DFT results

DD-RSH-CAM gives interstitial Ag in ZrO2 in Pca21 (remark: a lower state may be missing; the carriers may be the host's own; less sure for a partly filled d or f shell; this method missed its lab check) a (3+/2+) CTL above the VBM of 1.32 eV, a (3+/2+) CTL below the CBM of 5.15 eV, a (2+/+) CTL above the VBM of 1.89 eV, a (2+/+) CTL below the CBM of 4.58 eV, a (+/-) CTL above the VBM of 5.08 eV and a (+/-) CTL below the CBM of 1.39 eV. DD-r2SCAN gives N on Al's site in wurtzite AlN in P63mc (in its lowest form at each charge) (remark: not checked against measurements) a (2+/+) CTL above the VBM of 1.67 eV, a pressure coefficient of the (+2/+1) transition level relative to the valence band maximum of 29 meV/GPa and a pressure coefficient of EC − ε(+2/+1) of 15 meV/GPa. HSE06 predicts that the Pd_Y defect in cubic Y2O3 (on the 8a site with 6 O neighbours at a mean 2.28 Å) (remark: less sure for a partly filled d or f shell; the host's gap may be too narrow) has a (2-/3-) CTL above the VBM of 4.16 eV and a (2-/3-) CTL below the CBM of 1.50 eV. DD-RSH-CAM gives the Hf_Sc defect in monoclinic ordered Sc0.125Al0.875N in Cm, no. 8 (an ordered alloy) (remark: spin-orbit coupling matters here, and is left out; less sure for a partly filled d or f shell; a lower state may be missing; this method missed its lab check) a (+/0) CTL above the VBM of 5.45 eV and a (+/0) CTL below the CBM of 0.56 eV. DD-RSH-CAM predicts that F on N's site in Si2CN4 in Aea2 (on the 8b site with 1 C neighbours at a mean 1.21 Å) (remark: the carriers may be the host's own; a charge may not be stable) has a (2+/0) CTL above the VBM of 0.58 eV and a (2+/0) CTL below the CBM of 6.89 eV. r2SCAN with HSE06 band edges predicts that In on Ba's site in tetragonal BaTiO3 in P4mm (remark: the perfect host is probably unstable at 0 K; the host's gap is unsure; this method missed its lab check) has a (+/0) CTL above the VBM of 2.44 eV, a (+/0) CTL below the CBM of 0.87 eV, a (0/-) CTL above the VBM of 2.76 eV and a (0/-) CTL below the CBM of 0.54 eV. r2SCAN+rVV10+SOC predicts that a vacancy of W in free-standing monolayer 2H-WTe2 (remark: such values missed their lab check) has a (+/0) CTL above the VBM of -0.16 eV, a (+/0) CTL below the CBM of 1.02 eV, a CTL (+1/0) w.r.t. vacuum of -4.75 eV, a (0/-) CTL above the VBM of 0.46 eV, a (0/-) CTL below the CBM of 0.40 eV and a CTL (0/-1) w.r.t. vacuum of -4.13 eV. r2SCAN with HSE06 band edges gives Mo on Pb's site in Pb2ZrTiO6 in R3m (on the 3a site with 9 O neighbours at a mean 2.77 Å) (remark: a lower state may be missing; less sure for a partly filled d or f shell; the host's gap is unsure) a (4+/3+) CTL above the VBM of 1.84 eV, a (4+/3+) CTL below the CBM of 2.03 eV, a (3+/2+) CTL above the VBM of 2.11 eV, a (3+/2+) CTL below the CBM of 1.77 eV, a (2+/+) CTL above the VBM of 2.43 eV and a (2+/+) CTL below the CBM of 1.45 eV.